Computed values

r²SCAN+rVV10 gives monoclinic Ba2Sr3As4 (P2_1/c) an elastic stiffness constant C46 of 6.9 GPa.
r²SCAN predicts that monoclinic Mg3ZnIn (C2/m) has a hyperbolic bandwidth of 0.00 eV and a ⟨ε2^inter⟩ (800–2500 nm) of 63.
r²SCAN gives orthorhombic Ta4Mo3Rh (Pmmm) a reflectance at 450 nm of 54 %, a reflectance at 550 nm of 63 %, a reflectance at 633 nm of 64 % and a reflectance at 650 nm of 64 %.
r²SCAN gives monoclinic Zr2Cr4Ge3C3 (C2/c) a formation enthalpy of -0.34 eV per atom.
r²SCAN+rVV10 predicts that orthorhombic Fr4AuCl3 (Cmmm) has a distance between the nearest francium and chlorine atoms of 3.51 Å and a distance between the nearest francium and gold atoms of 3.59 Å.
r²SCAN gives orthorhombic Ag3VO4 (Pmn2_1) a mean Ag Bader volume of 18.6 Å3, a mean V Bader volume of 7.4 Å3 and a mean O Bader volume of 13.6 Å3.
r²SCAN+rVV10 shifted to the HSE06 gap gives monoclinic NaPb2NpBr8 (P2/m) a long-wavelength refractive index of 1.95, an electronic contribution to the dielectric constant of 3.79, a refractive index n (λ = 589 nm) of 2.01, a birefringence in the long-wavelength limit of 0.024, a birefringence at 589 nm of 0.031 and an Abbe number of 22.
HSE06 predicts that Co2PdNb4Se12 (C2/m) has a calculated bandgap of 0.00 eV.
r²SCAN+rVV10 gives triclinic C13H20Br2N4Ni (P-1) a calculated bandgap of 1.70 eV.
r²SCAN gives tetragonal Co2AlB2 (P4/mbm) a mean Co Bader volume of 10.9 Å3, a mean Al Bader volume of 4.3 Å3 and a mean B Bader volume of 8.5 Å3.
r²SCAN gives monoclinic CaZn3Ge2 (C2/m) a formation enthalpy of -0.26 eV per atom.
r²SCAN predicts that cubic CaScRh4 (F-43m) has an average partial charge on calcium by Bader partitioning of 1.32 e, an average partial charge on scandium by Bader partitioning of 1.63 e and an average partial charge on rhodium by Bader partitioning of -0.74 e.
r²SCAN+rVV10 gives monoclinic C8H14O10 (P2_1/c) an effective electron mass at 6° to the c direction of 6.2 m0 and an electron mass in a direction 6° away from the perpendicular to the b–c plane of 9.1 m0.
r²SCAN+U predicts that monoclinic Na2PbNiO4 (P2/m) has a modulus of the Ni atomic spin moment with SO coupling of 1.70 μ_B.
r²SCAN predicts that HgGe(PO4)2 (C2/m) has an occupation n_3p per P atom of 1.1, a band center ε_3p − E_VBM of occupied P states of -5.58 eV, an occupation n_2p per O atom of 5.1 and a band center ε_2p − E_VBM of occupied O states of -3.23 eV.
r²SCAN+rVV10 gives triclinic C8H11NO7 (P-1) an electron DOS effective mass of 4.3 m0, an effective density of states in the conduction band at 300 K of 2.2e+20 cm⁻³, an energy separation between the two lowest conduction bands of 0.34 eV, a hole effective mass of 4.9 m0, a hole DOS mass mdh of 6.2 m0 and a VB effective density of states at 300 K of 3.9e+20 cm⁻³.